{"compound": "Ti6Ru7Be", "space_group": "R-3", "method": "r2SCAN", "density [g cm⁻³]": 8.54, "energy relative to the most stable decomposition products [meV atom⁻¹]": 27, "cohesive energy E_c [eV per atom]": 6.17, "N(E_F) [per eV per atom]": 0.37}
{"compound": "Ba₁₆O₁₅(O₂)", "space_group": "#139", "system": "spin polarization neglected", "method": "r2SCAN", "density [g cm⁻³]": 5.92, "cohesive energy E_c [eV per atom]": 5.14}